DFT results

formula, symmetry, method, enthalpy of formation [eV/atom]
CrCo2Pt3, "Cmmm, #65", r2SCAN, -0.2